[PBEsol on HSE06 geometries] monoclinic ZrO2 in P21/c, Y on Zr's site next to interstitial H, charge +1, spin 1/2, about C1 symmetry, nucleus: O with 2 Zr at 2.08 to 2.13 Å, 1 O at 2.31 Å and 1 Y at 2.47 Å, with the most spin (remark: a lower, rearranged state exists): ¹⁷O isotropic hyperfine coupling constant = -33.2 MHz, axial component of the ¹⁷O hyperfine tensor, (A∥ − A_iso)/2 = -62.9 MHz, ¹⁷O quadrupolar coupling constant CQ = -6.92 MHz, atomic spin population (Voronoi partitioning) = 0.421 electrons
[DD-PBE0 on HSE06 geometries] monoclinic HfO2 in P21/c, S on O's site next to Ta on Hf's site, charge -1, spin 1, on the O site with 3 Hf at a mean 2.08 Å, about C1 symmetry, nucleus: O with 3 Hf at 2.13 to 2.18 Å and 1 Ta at 2.19 Å, 2.19 Å from the atom with the most spin: ¹⁷O isotropic hyperfine coupling constant = -0.16 MHz, axial component of the ¹⁷O hyperfine tensor, (A∥ − A_iso)/2 = 2.37 MHz, ¹⁷O quadrupolar coupling constant CQ = 0.64 MHz, atomic spin population (Voronoi partitioning) = 0.082 electrons